Relaxed structures from a DFT study of interstitial H near the interface of pseudomorphic Si on Si0.75Ge0.25(001)

They can include metastable forms and reference structures, such as a clean host or a free molecule. Learned potentials proposed many of the starting structures, and made any amorphous part.

A periodic cell (Ge30HSi210, net moment 1 μB), relaxed in r2SCAN:
241
Lattice="12.287 0 0 0 12.287 0 0 0 32.6992" pbc="T T T"
Si 7.986 0.602 0.693
Si 11.669 1.869 0.698
Si 3.064 3.06 0.716
Si 6.74 4.325 0.695
Ge 10.439 5.525 0.72
Si 1.845 6.747 0.713
Si 5.519 7.999 0.712
Ge 9.204 9.219 0.717
Ge 0.633 10.405 0.695
Si 4.307 11.671 0.719
Ge 0.013 0.025 2.083
Si 3.692 1.226 2.076
Ge 7.377 2.464 2.078
Si 11.07 3.666 2.101
Si 2.429 4.896 2.057
Si 6.161 6.164 2.051
Si 9.84 7.377 2.114
Si 1.241 8.559 2.103
Si 4.902 9.829 2.083
Si 8.551 11.079 2.083
Si 5.52 1.813 3.447
Si 0.608 4.314 3.445
Ge 4.288 5.548 3.425
Si 7.984 6.772 3.423
Si 6.733 10.448 3.448
Si 1.881 0.615 3.453
Si 9.247 3.057 3.462
Si 11.687 7.968 3.461
Si 3.068 9.22 3.452
Ge 10.403 11.675 3.482
Si 6.145 0.003 4.817
Ge 1.223 2.457 4.845
Ge 8.613 4.923 4.829
Si 0.005 6.134 4.832
Si 3.647 7.387 4.818
Si 7.364 8.595 4.768
Si 11.075 9.8 4.806
Si 2.489 11.076 4.801
Si 9.812 1.255 4.869
Ge 4.916 3.66 4.852
Si 7.963 0.647 6.19
Si 11.643 1.843 6.236
Si 3.061 3.077 6.25
Si 6.77 4.292 6.229
Si 10.479 5.516 6.218
Si 1.841 6.745 6.192
Ge 5.532 7.957 6.173
Ge 9.221 9.165 6.17
Ge 0.626 10.463 6.19
Si 4.302 11.722 6.169
Si 1.223 8.578 7.54
Si 0.001 0.029 7.599
Si 3.692 1.237 7.577
Si 7.373 2.463 7.577
Si 11.062 3.685 7.595
Si 2.454 4.922 7.58
Si 6.14 6.109 7.582
Si 9.815 7.317 7.575
Ge 4.929 9.876 7.557
Ge 8.619 11.079 7.571
Si 1.852 0.635 8.937
Si 5.53 1.872 8.928
Si 9.213 3.06 8.944
Si 0.622 4.305 8.948
Si 4.304 5.496 8.935
Si 7.981 6.711 8.921
Ge 11.665 7.988 8.949
Ge 3.037 9.229 8.947
Si 6.775 10.452 8.948
Si 10.474 11.684 8.969
Ge 6.177 0.028 10.314
Si 9.825 1.224 10.305
Si 1.267 2.475 10.297
Si 4.915 3.68 10.319
Si 8.569 4.89 10.292
Si 0.029 6.132 10.321
Ge 3.697 7.337 10.344
Ge 7.386 8.584 10.312
Si 11.058 9.853 10.346
Si 2.404 11.088 10.311
Si 8.028 0.635 11.714
Ge 11.7 1.814 11.672
Si 3.077 3.083 11.687
Si 6.753 4.297 11.68
Ge 10.421 5.559 11.662
Si 1.83 6.736 11.718
Si 5.553 7.949 11.719
Si 9.226 9.245 11.704
Si 0.617 10.439 11.695
Ge 4.265 11.687 11.69
Si 7.394 2.478 13.045
Si 1.255 8.604 13.041
Si 3.651 1.252 13.066
Ge 11.062 3.693 13.093
Si 2.473 4.911 13.066
Si 6.157 6.122 13.073
Si 9.794 7.406 13.056
Ge 4.93 9.803 13.099
Si 8.613 11.073 13.069
Si 0.015 12.248 13.08
Si 1.85 0.58 14.425
Ge 5.534 1.848 14.434
Si 9.182 3.104 14.446
Si 0.656 4.297 14.428
Si 4.308 5.532 14.431
Si 7.987 6.766 14.432
Ge 11.666 8.02 14.416
Si 10.454 11.663 14.424
Si 3.053 9.191 14.458
Si 6.799 10.454 14.457
Ge 9.812 1.233 15.804
Ge 1.246 2.441 15.814
Si 4.924 3.72 15.814
Si 8.598 4.939 15.807
Ge 0.022 6.128 15.823
Si 3.698 7.364 15.803
Si 7.391 8.603 15.8
Si 11.054 9.862 15.82
Si 2.461 11.044 15.798
Si 6.15 12.265 15.822
Si 5.545 7.99 17.149
Si 7.963 0.6 17.195
Si 11.665 1.847 17.196
Si 3.111 3.087 17.181
Si 6.765 4.317 17.164
Si 10.429 5.523 17.186
Si 1.883 6.762 17.19
Si 9.224 9.217 17.168
Si 0.618 10.454 17.162
Si 4.299 11.663 17.158
Si 0.002 0.001 18.525
Si 3.706 1.231 18.513
Si 7.369 2.467 18.518
Si 11.052 3.687 18.535
Si 2.471 4.915 18.537
Si 6.15 6.154 18.52
Si 9.839 7.381 18.531
Si 1.238 8.608 18.516
Si 4.929 9.825 18.51
Si 8.607 11.048 18.537
Si 1.85 0.631 19.853
Si 5.537 1.844 19.878
Si 9.208 3.073 19.878
Si 0.617 4.301 19.874
Si 4.313 5.533 19.882
Si 7.992 6.766 19.878
Si 11.691 7.995 19.884
Si 3.086 9.209 19.856
Si 6.762 10.441 19.881
Si 10.457 11.67 19.891
Si 6.159 0.004 21.229
Si 9.826 1.233 21.227
Si 1.232 2.46 21.228
Si 4.918 3.686 21.231
Si 8.598 4.917 21.23
Si 0.001 6.14 21.226
Si 3.691 7.374 21.23
Si 7.378 8.603 21.235
Si 11.077 9.834 21.249
Si 2.496 11.073 21.171
Si 7.993 0.615 22.584
Si 11.66 1.866 22.571
Si 3.075 3.067 22.581
Si 6.758 4.299 22.584
Si 10.441 5.536 22.58
Si 1.847 6.733 22.575
Si 5.533 7.985 22.585
Si 9.225 9.221 22.59
Si 4.308 11.673 22.563
Si 0.744 10.488 22.671
H 1.987 10.917 23.632
Si 3.673 1.218 23.926
Si 7.367 2.454 23.935
Si 11.051 3.698 23.937
Si 2.458 4.902 23.937
Si 6.138 6.139 23.936
Si 9.819 7.37 23.937
Si 4.898 9.825 23.927
Si 8.588 11.057 23.939
Si 12.241 0.051 23.955
Si 1.222 8.537 23.954
Si 1.822 0.628 25.288
Si 5.518 1.835 25.279
Si 9.209 3.071 25.287
Si 0.61 4.302 25.289
Si 4.298 5.524 25.288
Si 7.979 6.753 25.287
Si 11.654 7.973 25.296
Si 3.061 9.195 25.286
Si 6.74 10.438 25.282
Si 10.418 11.676 25.298
Si 9.821 1.235 26.65
Si 1.228 2.468 26.649
Si 4.911 3.679 26.634
Si 8.595 4.911 26.641
Si 12.282 6.138 26.648
Si 3.69 7.366 26.643
Si 7.367 8.599 26.635
Si 11.055 9.831 26.639
Si 2.443 11.056 26.623
Si 6.133 12.284 26.635
Si 7.973 0.613 27.992
Si 11.671 1.848 27.996
Si 3.072 3.078 27.995
Si 6.75 4.294 27.99
Si 10.436 5.521 27.994
Si 1.844 6.758 27.991
Si 5.531 7.978 27.99
Si 9.21 9.216 27.988
Si 0.613 10.444 27.988
Si 4.287 11.67 27.982
Si 0.001 0.001 29.34
Si 3.681 1.229 29.341
Si 7.361 2.453 29.347
Si 2.458 4.919 29.345
Si 6.136 6.137 29.342
Si 9.821 7.368 29.337
Si 1.229 8.603 29.34
Si 4.912 9.825 29.33
Si 8.595 11.059 29.342
Si 11.053 3.684 29.355
Si 1.841 0.614 30.696
Si 5.519 1.841 30.703
Si 9.204 3.065 30.698
Si 0.618 4.303 30.696
Si 4.295 5.531 30.704
Si 7.975 6.755 30.688
Si 11.668 7.981 30.68
Si 3.079 9.21 30.69
Si 6.748 10.444 30.688
Si 10.444 11.678 30.687
Si 1.229 2.458 32.049
Si 8.573 4.91 32.034
Si 0.017 6.154 32.039
Si 7.34 8.594 32.034
Si 11.053 9.825 32.014
Si 2.493 11.061 32.033
Si 9.83 1.227 32.053
Si 4.899 3.686 32.057
Si 3.683 7.373 32.061
Si 6.141 12.282 32.051

A periodic cell (Ge30HSi210, net moment 1 μB), relaxed in r2SCAN:
241
Lattice="12.287 0 0 0 12.287 0 0 0 32.6992" pbc="T T T"
Si 7.998 0.607 0.7
Si 11.679 1.873 0.702
Si 3.074 3.063 0.721
Si 6.755 4.335 0.707
Ge 10.456 5.526 0.732
Si 1.856 6.748 0.719
Si 5.53 8.001 0.718
Ge 9.217 9.222 0.727
Ge 0.642 10.408 0.701
Si 4.317 11.675 0.725
Ge 0.019 0.027 2.087
Si 3.699 1.228 2.081
Ge 7.385 2.468 2.085
Si 11.08 3.666 2.11
Si 2.436 4.897 2.063
Si 6.171 6.171 2.062
Si 9.849 7.379 2.122
Si 1.248 8.561 2.108
Si 4.909 9.831 2.088
Si 8.559 11.082 2.09
Ge 4.295 5.549 3.43
Si 7.992 6.777 3.431
Si 1.886 0.616 3.457
Si 5.526 1.815 3.451
Si 9.254 3.06 3.468
Si 0.616 4.315 3.452
Si 11.695 7.97 3.467
Si 3.074 9.221 3.456
Si 6.739 10.451 3.452
Ge 10.41 11.677 3.488
Si 6.148 0.004 4.82
Ge 1.226 2.456 4.849
Ge 8.615 4.924 4.834
Si 0.009 6.134 4.837
Si 3.65 7.387 4.821
Si 7.368 8.598 4.773
Si 11.079 9.801 4.81
Si 2.492 11.075 4.804
Si 9.814 1.256 4.873
Ge 4.918 3.66 4.856
Si 7.964 0.646 6.192
Si 11.645 1.843 6.239
Si 6.772 4.291 6.231
Si 10.481 5.516 6.221
Si 1.843 6.744 6.195
Ge 5.534 7.957 6.175
Ge 9.224 9.166 6.174
Ge 0.629 10.463 6.193
Si 4.303 11.721 6.171
Si 3.062 3.076 6.253
Si 1.221 8.576 7.542
Si 0 0.027 7.601
Si 3.69 1.234 7.578
Si 7.371 2.461 7.579
Si 11.06 3.684 7.597
Si 2.453 4.92 7.582
Si 6.138 6.107 7.583
Si 9.814 7.315 7.578
Ge 4.927 9.874 7.559
Ge 8.618 11.077 7.574
Si 1.849 0.633 8.938
Si 5.527 1.868 8.928
Si 9.21 3.058 8.945
Si 0.619 4.303 8.949
Si 4.301 5.493 8.936
Si 7.978 6.708 8.922
Ge 3.034 9.226 8.948
Si 6.772 10.448 8.949
Ge 11.663 7.986 8.95
Si 10.472 11.681 8.971
Ge 6.17 0.023 10.313
Si 9.819 1.221 10.305
Si 1.26 2.473 10.296
Si 4.909 3.676 10.318
Si 8.563 4.886 10.292
Si 0.023 6.129 10.322
Ge 3.69 7.333 10.344
Ge 7.379 8.578 10.312
Si 11.052 9.849 10.347
Si 2.398 11.085 10.31
Si 8.02 0.629 11.712
Ge 11.693 1.81 11.672
Si 3.068 3.08 11.684
Si 6.746 4.292 11.678
Ge 10.414 5.555 11.662
Si 1.823 6.732 11.718
Si 5.545 7.942 11.718
Si 9.218 9.239 11.702
Si 0.609 10.434 11.694
Ge 4.257 11.683 11.688
Si 7.383 2.471 13.041
Si 1.244 8.599 13.04
Si 3.637 1.248 13.06
Ge 11.052 3.688 13.092
Si 2.464 4.906 13.065
Si 6.145 6.114 13.072
Si 9.783 7.4 13.056
Ge 4.917 9.797 13.095
Si 8.6 11.065 13.064
Si 0.004 12.243 13.077
Si 1.838 0.575 14.422
Ge 5.517 1.845 14.426
Si 9.17 3.094 14.44
Si 0.646 4.292 14.427
Si 4.296 5.524 14.432
Si 7.971 6.758 14.43
Ge 11.655 8.014 14.415
Si 10.44 11.654 14.417
Si 3.041 9.186 14.456
Si 6.784 10.449 14.451
Ge 9.796 1.22 15.796
Ge 1.232 2.435 15.812
Si 4.909 3.709 15.815
Si 8.581 4.927 15.8
Ge 0.009 6.122 15.822
Si 3.683 7.357 15.8
Si 7.369 8.596 15.794
Si 11.037 9.855 15.817
Si 2.444 11.039 15.795
Si 6.125 12.262 15.808
Si 5.524 7.986 17.149
Si 7.933 0.599 17.175
Si 11.651 1.829 17.186
Si 3.096 3.075 17.184
Si 6.749 4.309 17.164
Si 10.41 5.509 17.173
Si 1.87 6.756 17.189
Si 9.2 9.21 17.157
Si 0.601 10.447 17.159
Si 4.281 11.657 17.154
Si 3.685 1.217 18.519
Si 7.353 2.456 18.517
Si 11.03 3.667 18.515
Si 2.456 4.907 18.534
Si 6.133 6.149 18.517
Si 9.815 7.367 18.51
Si 1.22 8.602 18.513
Si 4.901 9.821 18.512
Si 8.565 11.049 18.508
Si 12.274 12.278 18.526
Si 0.592 4.273 19.848
Si 10.405 11.672 19.846
Si 1.837 0.609 19.873
Si 5.519 1.838 19.878
Si 9.196 3.06 19.875
Si 4.297 5.53 19.882
Si 7.975 6.759 19.873
Si 11.66 7.978 19.855
Si 3.06 9.214 19.868
Si 6.737 10.435 19.874
Si 9.818 1.22 21.223
Si 1.22 2.451 21.224
Si 4.906 3.683 21.23
Si 8.583 4.908 21.221
Si 12.253 6.111 21.186
Si 3.674 7.378 21.227
Si 7.354 8.598 21.229
Si 11.013 9.83 21.185
Si 2.457 11.052 21.226
Si 6.139 12.282 21.229
Si 1.81 6.696 22.516
Si 0.555 10.476 22.513
Si 7.984 0.608 22.582
Si 11.666 1.836 22.576
Si 3.062 3.071 22.579
Si 6.748 4.295 22.581
Si 10.427 5.518 22.571
Si 5.516 7.979 22.587
Si 9.202 9.212 22.577
Si 4.296 11.677 22.585
Si 0.877 8.485 23.676
Si 0.009 0.002 23.936
Si 3.694 1.236 23.934
Si 7.373 2.454 23.933
Si 11.049 3.68 23.927
Si 2.44 4.911 23.936
Si 6.12 6.133 23.934
Si 9.773 7.349 23.923
Si 5.006 9.861 23.929
Si 8.636 11.067 23.934
H 2.15 8.916 24.602
Si 1.856 0.621 25.282
Si 5.536 1.847 25.29
Si 9.214 3.068 25.287
Si 0.602 4.295 25.284
Si 4.287 5.525 25.283
Si 7.952 6.743 25.29
Si 11.58 7.955 25.292
Si 6.813 10.462 25.298
Si 10.465 11.681 25.29
Si 3.415 9.332 25.538
Si 6.156 0.009 26.646
Si 9.839 1.232 26.645
Si 1.235 2.461 26.641
Si 4.918 3.689 26.64
Si 8.599 4.91 26.64
Si 0.002 6.14 26.638
Si 7.385 8.599 26.643
Si 11.068 9.835 26.638
Si 3.741 7.34 26.699
Si 2.489 11.123 26.703
Si 7.996 0.62 27.998
Si 11.683 1.848 27.996
Si 3.08 3.079 27.994
Si 6.761 4.299 27.998
Si 10.445 5.526 27.991
Si 1.845 6.768 27.992
Si 5.572 7.977 28.028
Si 9.229 9.216 27.996
Si 0.627 10.441 27.993
Si 4.332 11.708 28.035
Si 0.015 0.002 29.342
Si 2.468 4.924 29.342
Si 9.838 7.369 29.343
Si 8.609 11.062 29.348
Si 3.706 1.26 29.377
Si 7.377 2.459 29.354
Si 11.067 3.69 29.352
Si 6.168 6.133 29.372
Si 1.244 8.607 29.35
Si 4.932 9.831 29.351
Si 1.855 0.619 30.703
Si 5.543 1.861 30.728
Si 9.22 3.072 30.702
Si 0.631 4.308 30.697
Si 4.307 5.535 30.708
Si 8.002 6.756 30.709
Si 11.682 7.983 30.687
Si 3.094 9.215 30.701
Si 6.767 10.449 30.704
Si 10.458 11.681 30.692
Si 8.593 4.911 32.049
Si 0.03 6.155 32.045
Si 7.356 8.596 32.046
Si 11.064 9.828 32.02
Si 2.504 11.066 32.04
Si 6.153 0.001 32.062
Si 9.842 1.231 32.057
Si 1.238 2.464 32.053
Si 4.915 3.7 32.074
Si 3.694 7.375 32.067

A periodic cell (Ge30HSi210, charge -1), relaxed in r2SCAN:
241
Lattice="12.287 0 0 0 12.287 0 0 0 32.6992" pbc="T T T"
Si 7.99 0.605 0.688
Si 11.672 1.87 0.694
Si 3.068 3.061 0.711
Si 6.743 4.328 0.692
Ge 10.442 5.527 0.716
Si 1.85 6.748 0.711
Si 5.523 8.001 0.707
Ge 9.209 9.222 0.715
Ge 0.637 10.406 0.69
Si 4.311 11.673 0.714
Si 6.163 6.167 2.049
Ge 0.015 0.025 2.08
Si 3.695 1.227 2.072
Ge 7.379 2.466 2.074
Si 11.072 3.668 2.098
Si 2.431 4.896 2.054
Si 9.842 7.378 2.112
Si 1.243 8.561 2.1
Si 4.904 9.831 2.079
Si 8.553 11.081 2.08
Si 5.521 1.814 3.444
Si 0.61 4.316 3.443
Ge 4.289 5.549 3.423
Si 7.986 6.774 3.421
Si 3.07 9.222 3.45
Si 6.734 10.45 3.445
Si 1.882 0.616 3.45
Si 9.248 3.058 3.459
Si 11.689 7.969 3.459
Ge 10.404 11.676 3.48
Si 6.145 0.004 4.815
Ge 1.222 2.458 4.843
Ge 8.612 4.924 4.827
Si 0.005 6.135 4.831
Si 3.646 7.388 4.816
Si 7.364 8.597 4.766
Si 11.075 9.801 4.804
Si 2.489 11.076 4.8
Si 9.811 1.256 4.867
Ge 4.915 3.66 4.85
Si 7.962 0.647 6.189
Si 11.642 1.844 6.235
Si 3.059 3.078 6.249
Si 6.769 4.292 6.228
Si 10.479 5.517 6.217
Si 1.84 6.746 6.191
Ge 5.531 7.958 6.171
Ge 9.22 9.166 6.169
Ge 0.625 10.463 6.189
Si 4.301 11.723 6.168
Si 1.22 8.578 7.541
Si -0.001 0.029 7.598
Si 3.689 1.237 7.576
Si 7.371 2.463 7.577
Si 11.06 3.685 7.595
Si 2.452 4.922 7.58
Si 6.137 6.109 7.581
Si 9.813 7.317 7.575
Ge 4.926 9.876 7.557
Ge 8.616 11.079 7.571
Si 1.849 0.635 8.938
Si 5.527 1.871 8.928
Si 9.21 3.06 8.944
Si 0.619 4.305 8.949
Si 4.301 5.496 8.935
Si 7.978 6.711 8.922
Ge 3.033 9.229 8.948
Si 6.771 10.452 8.948
Ge 11.662 7.988 8.95
Si 10.471 11.683 8.97
Ge 6.171 0.026 10.315
Si 9.821 1.224 10.305
Si 1.262 2.475 10.298
Si 4.91 3.679 10.319
Si 8.565 4.89 10.293
Si 0.025 6.131 10.323
Ge 3.692 7.336 10.346
Ge 7.381 8.583 10.314
Si 11.053 9.853 10.348
Si 2.399 11.088 10.313
Si 8.023 0.634 11.715
Ge 11.695 1.812 11.674
Si 3.071 3.082 11.688
Si 6.747 4.297 11.681
Ge 10.416 5.558 11.665
Si 1.824 6.735 11.721
Si 5.548 7.948 11.722
Si 9.221 9.245 11.706
Si 0.611 10.438 11.699
Ge 4.259 11.686 11.693
Si 7.385 2.476 13.044
Si 1.248 8.603 13.045
Si 3.643 1.252 13.069
Ge 11.053 3.689 13.096
Si 2.468 4.909 13.069
Si 6.15 6.12 13.076
Si 9.788 7.405 13.059
Ge 4.923 9.802 13.103
Si 8.606 11.073 13.072
Si 0.007 12.247 13.084
Si 1.842 0.579 14.43
Ge 5.524 1.847 14.437
Si 9.171 3.099 14.446
Si 0.65 4.292 14.43
Si 4.302 5.53 14.435
Si 7.979 6.764 14.436
Ge 11.659 8.018 14.421
Si 10.445 11.663 14.429
Si 3.045 9.191 14.463
Si 6.791 10.455 14.46
Ge 9.796 1.232 15.81
Ge 1.238 2.439 15.821
Si 4.916 3.718 15.82
Si 8.586 4.931 15.808
Ge 0.013 6.122 15.823
Si 3.69 7.363 15.808
Si 7.382 8.602 15.801
Si 11.042 9.861 15.826
Si 2.451 11.044 15.805
Si 6.137 12.265 15.824
Si 7.945 0.6 17.202
Si 11.653 1.846 17.199
Si 3.106 3.081 17.19
Si 6.757 4.308 17.173
Si 10.418 5.514 17.182
Si 1.873 6.757 17.191
Si 5.536 7.995 17.154
Si 9.208 9.22 17.173
Si 0.607 10.454 17.168
Si 4.289 11.662 17.166
Si 12.27 0.002 18.53
Si 3.703 1.229 18.526
Si 7.348 2.457 18.539
Si 11.044 3.686 18.543
Si 2.467 4.913 18.541
Si 6.143 6.155 18.518
Si 9.828 7.372 18.52
Si 1.227 8.601 18.516
Si 4.922 9.828 18.52
Si 8.574 11.047 18.546
Si 1.84 0.624 19.851
Si 5.533 1.807 19.913
Si 9.201 3.062 19.886
Si 0.612 4.301 19.882
Si 4.31 5.536 19.884
Si 7.985 6.764 19.874
Si 11.669 7.99 19.873
Si 3.072 9.214 19.853
Si 6.731 10.468 19.912
Si 10.428 11.666 19.882
Si 9.812 1.22 21.241
Si 1.232 2.457 21.23
Si 4.922 3.684 21.222
Si 8.596 4.916 21.228
Si 0 6.149 21.227
Si 3.684 7.38 21.231
Si 7.363 8.602 21.223
Si 11.047 9.826 21.236
Si 2.421 11.051 21.169
Si 6.028 12.247 21.322
Si 7.951 0.592 22.562
Si 11.667 1.843 22.577
Si 3.076 3.105 22.576
Si 6.761 4.286 22.585
Si 10.443 5.532 22.578
Si 1.837 6.773 22.583
Si 5.544 7.964 22.58
Si 9.203 9.212 22.577
Si 0.616 10.453 22.565
Si 4.04 11.589 22.777
H 2.744 11.159 23.758
Si 0.015 0.008 23.924
Si 7.387 2.442 23.926
Si 11.064 3.69 23.929
Si 2.454 4.933 23.93
Si 6.147 6.126 23.933
Si 9.831 7.375 23.931
Si 1.236 8.62 23.925
Si 8.61 11.063 23.928
Si 3.689 1.304 23.955
Si 4.959 9.776 23.957
Si 1.856 0.624 25.274
Si 5.545 1.863 25.285
Si 9.222 3.07 25.278
Si 0.617 4.306 25.286
Si 4.3 5.53 25.288
Si 7.989 6.755 25.283
Si 11.68 7.992 25.275
Si 3.083 9.224 25.274
Si 6.784 10.434 25.287
Si 10.455 11.681 25.273
Si 9.835 1.23 26.635
Si 1.223 2.458 26.636
Si 4.919 3.691 26.641
Si 8.601 4.91 26.634
Si 0.001 6.15 26.633
Si 3.679 7.376 26.632
Si 7.384 8.597 26.642
Si 11.066 9.836 26.629
Si 2.467 11.067 26.622
Si 6.142 12.285 26.625
Si 7.983 0.615 27.978
Si 11.673 1.854 27.992
Si 3.07 3.076 27.984
Si 6.757 4.304 27.992
Si 10.445 5.527 27.984
Si 1.848 6.755 27.988
Si 5.529 7.982 27.978
Si 9.227 9.216 27.988
Si 0.629 10.45 27.978
Si 4.299 11.675 27.985
Si 0.007 0.003 29.331
Si 3.689 1.234 29.337
Si 7.369 2.455 29.338
Si 11.056 3.69 29.349
Si 2.46 4.915 29.339
Si 6.141 6.147 29.339
Si 9.832 7.369 29.336
Si 1.236 8.605 29.332
Si 4.922 9.827 29.326
Si 8.603 11.063 29.335
Si 1.847 0.616 30.689
Si 5.526 1.846 30.698
Si 9.208 3.07 30.693
Si 0.622 4.303 30.693
Si 4.298 5.533 30.697
Si 7.981 6.762 30.685
Si 11.678 7.982 30.677
Si 3.085 9.211 30.683
Si 6.757 10.446 30.683
Si 10.451 11.682 30.681
Si 9.834 1.23 32.048
Si 1.232 2.458 32.045
Si 8.575 4.914 32.03
Si 0.023 6.154 32.036
Si 7.347 8.598 32.032
Si 11.057 9.827 32.009
Si 2.498 11.063 32.027
Si 6.145 12.285 32.045
Si 4.904 3.689 32.053
Si 3.686 7.374 32.055
